{"formula": "Hf2Pt2AlSb", "sg": "I-42d", "xc": "r²SCAN+SOC", "spin-splitting energy ΔE (VB) [meV]": 40, "SOC-induced conduction-band spin splitting [meV]": 10, "conduction band spin splitting parameter αc [eV Å]": 0.18}
{"formula": "KGdGeS4", "sg": "P2_1", "xc": "r²SCAN+rVV10", "conduction-band effective mass along b [mₑ]": 1.1, "electron effective mass at 4° from the a axis [mₑ]": 4.1, "electron m* at 4° relative to the a–b plane normal [mₑ]": 38}
{"formula": "Ta6W5Rh", "sg": "Immm", "xc": "r2SCAN meta-GGA", "product of resistivity and electron mean free path along the least favourable axis [×10⁻¹⁶ Ω m²]": 13.1}
{"formula": "Rh2SnAs", "sg": "Pmn21", "xc": "r2SCAN meta-GGA", "Rh 4d PDOS at EF (states/eV/Rh atom)": 0.22, "Sn 5s PDOS at EF (states/eV/Sn atom)": 0.020, "Sn 5p PDOS at EF (states/eV/Sn atom)": 0.10, "As 4s PDOS at EF (states/eV/As atom)": 0.026, "As 4p PDOS at EF (states/eV/As atom)": 0.15}
{"formula": "Rb3OsO5", "sg": "Cmcm", "xc": "r2SCAN meta-GGA", "average spin moment ms per Os site including the moments it induces [Bohr magnetons]": 1}
{"formula": "Ca7Ni4Ge13", "sg": "P4/m", "xc": "r2SCAN meta-GGA", "plasma energy [eV]": 2.49, "RMS Fermi velocity [×10⁵ m/s]": 3.32, "ρλ [×10⁻¹⁶ Ω m²]": 27.9, "minimum plasma frequency [eV]": 1.90, "maximum Drude plasma frequency [eV]": 3.39, "resistivity × MFP along the best axis [×10⁻¹⁶ Ω m²]": 15.3}
{"formula": "AgCuZnGeTe4", "sg": "I-4", "xc": "r²SCAN+rVV10", "number of electrons in occupied 4s states per Ge atom": 1.5, "germanium 4s band centre (filled states only, Fermi level at zero) [eV]": -9.77, "number of electrons in occupied 4p states per Ge atom": 2.4, "number of electrons in occupied 5s states per Te atom": 1.8, "tellurium 5s band centre (filled states only, Fermi level at zero) [eV]": -11.76, "number of electrons in occupied 5p states per Te atom": 4.6}
{"formula": "TiW", "sg": "Fd-3m", "xc": "r2SCAN meta-GGA", "average QTAIM charge of Ti [e]": 1.12, "average QTAIM charge of W [e]": -1.12}
{"formula": "TiCoPdAl", "sg": "F-43m", "xc": "r2SCAN meta-GGA", "ΔHf [eV per atom]": -0.66}
{"formula": "La8Ir3AuTe4", "sg": "R-3m", "xc": "r²SCAN+rVV10", "number of electrons in occupied 5d states per Au atom": 9.5, "gold 5d band centre (filled states only, Fermi level at zero) [eV]": -5.35, "number of electrons in occupied 5s states per Te atom": 1.6, "tellurium 5s band centre (filled states only, Fermi level at zero) [eV]": -11.33, "number of electrons in occupied 5p states per Te atom": 4.5, "tellurium 5p band centre (filled states only, Fermi level at zero) [eV]": -3.00}
{"formula": "Y8C3NSe4", "sg": "R-3m", "xc": "r2SCAN meta-GGA", "plasma energy [eV]": 2.93, "RMS Fermi velocity [×10⁵ m/s]": 6.45, "ρλ [×10⁻¹⁶ Ω m²]": 37.3, "minimum plasma frequency [eV]": 2.60, "maximum Drude plasma frequency [eV]": 3.08, "resistivity × MFP along the best axis [×10⁻¹⁶ Ω m²]": 34.5}
{"formula": "ScTi2PtN", "sg": "I4/mcm", "xc": "r2SCAN meta-GGA", "remark": "metallic, and in good metals electrons carry most of the heat", "electronic thermal conductivity κe at room temperature estimated using the Wiedemann-Franz law [W/mK]": 20, "Pugh ratio (K/G)": 1.89, "longitudinal speed of sound [km/s]": 6.33, "transverse sound velocity [km/s]": 3.53, "average acoustic velocity [km/s]": 3.93, "Debye temperature (ΘD) [K]": 480, "κph,min [W/mK]": 1.3}